Computed values

hexagonal lithium titanium oxide (Li8TiO6) in P63cm / rigid-ion Morse (force field) / V/N 9.8 Å^3/atom
tetragonal palladium selenide (Pd4Se) in P-421c, +0.5% axial strain in the [001] direction / PBE / V/N 16.2 Å^3/atom
trigonal intermetallic Pd3AuSn2 in P-3m1, -2% axial strain in the [1-100] direction / PW91 / V/N 18.0 Å^3/atom
rhombohedral intermetallic W4CoNi in R-3m / PBEsol / V/N 15.5 Å^3/atom